| Crystal | Space group | System | Theory | Remark | Result |
|---|---|---|---|---|---|
| La1 O2 Se1 Y1 | P2_1/m, no. 11 | - | r2SCAN meta-GGA | - | mean on-site force constant Φii of La 200 N/m; mean on-site force constant Φii of Y 205 N/m; mean on-site force constant Φii of O 161 N/m; mean on-site force constant Φii of Se 68 N/m |
| Ca1 Lu2 O4 | Pnma, no. 62 | - | r2SCAN meta-GGA | - | per-axis rms displacement of Ca atoms from equilibrium at 298 K 0.087 Å; per-axis rms displacement of Lu atoms from equilibrium at 298 K 0.063 Å; per-axis rms displacement of O atoms from equilibrium at 298 K 0.081 Å |
| Al5 O8 | P6_3mc, no. 186 | - | r2SCAN meta-GGA | - | mean on-site force constant Φii of Al 296 N/m; mean on-site force constant Φii of O 271 N/m |
| quadruple perovskite TbCu3Fe4O12 | - | - | r²SCAN+U | - | Cu–O nearest-neighbor distance 1.86 Å; Fe–O nearest-neighbor distance 1.99 Å; Tb–O nearest-neighbor distance 2.58 Å |
| Ba1 N1 Nb1 O2 | P4mm, no. 99 | calculated at 300 K | r2SCAN meta-GGA | - | frequency at which the normalised accumulated lattice thermal conductivity for 100 nm crystallites reaches 50% 136 cm^-1; frequency at which the normalised accumulated lattice thermal conductivity for 100 nm crystallites reaches 90% 360 cm^-1 |
| B2 Ca1 Fe2 O7 | R32, no. 155 | - | r²SCAN+U and HSE06 | signs depend on the cell's orientation | e11 component of the piezoelectric stress tensor -0.31 C/m2; e14 component of the piezoelectric stress tensor 0.07 C/m2 |
| YCu3O2(SeO3)2Cl | Pmmn | at 300 K | r2SCAN meta-GGA | - | grain-interior phonon thermal conductivity parallel to a at 100 nm grain size 1.3 W/(m K); phonon thermal conductivity in the b direction inside one 100 nm grain 1.4 W/(m K); lattice thermal conductivity along the c axis within a single 100 nm grain 0.82 W/(m K) |
| 3R-zirconium(II) chloride | - | - | r²SCAN and r²SCAN+rVV10 | - | ε(0) 9.3 |
| Nd1 Rb1 S2 | R-3m, no. 166 | - | r²SCAN+rVV10 | - | maximum phonon wavenumber 287 cm^-1; ωLO,max at Γ 287 cm^-1; average phonon wavenumber 153 cm^-1; Debye temperature from the mean phonon frequency 293 K; largest gap in the phonon spectrum 21 cm^-1; ZPE 28.5 meV per atom |
| CdC10N2H8I2 | Cmmm | - | r²SCAN and r²SCAN+rVV10 | has imaginary modes | ε(0) 5.0 |
| Ca5FeSi6O18 | P-1 | at 300 K | r²SCAN+U | - | phonon frequency below which 50% of the heat is carried 65 cm^-1; phonon frequency below which 90% of the heat is carried 279 cm^-1 |
| Cu1 Ga1 Se4 Sn1 | I-4, no. 82 | hole-type charge carriers | r²SCAN + SOC | The undoped crystal's own electrons and holes change the coefficient by 10 μV/K or more up to 10¹⁹ per cm³ at 900 K, and the second set's often at heavier doping and lower temperature too. Those values hang on the gap, and on giving electrons and holes the same relaxation time. r2SCAN usually makes a gap too narrow. HSE06 gives these bands a gap of 1.31 eV | peak relaxation-time-normalized power factor at 300 K with S at least 100 μV K⁻¹ in absolute value 14 ×10¹⁰ W/(m K² s) |